Calculated properties

gallium nitride, Ga-site vacancy adjacent to a Si-for-Ga substitution, charge +1, spin 3/2, about C1 symmetry, nucleus: N with 3 Ga at 1.93 to 1.94 Å, with the most spin
functional: PBEsol on HSE06 geometries
remark: a state with opposed spins is lower; the ground state is unsure
a_iso(¹⁴N): 7.88 MHz
¹⁴N dipolar HFCC A_dip (A∥ = A_iso + 2A_dip): 10.5 MHz
CQ(¹⁴N): 2.99 MHz
atomic spin population (Voronoi partitioning): 0.714 electrons

β-Si3N4 in P63/m, Ge on Si's site next to interstitial H, charge 0, spin 1/2, about Cs symmetry, nucleus: N with 3 Si at 1.75 to 1.77 Å, 2.47 Å from the atom with the most spin
functional: r²SCAN on HSE06 geometries
remark: this charge is never the stable one; in a test radical the isotropic part was over 25% off the all-electron value
a_iso(¹⁴N): 10.1 MHz
¹⁴N dipolar HFCC A_dip (A∥ = A_iso + 2A_dip): 4.62 MHz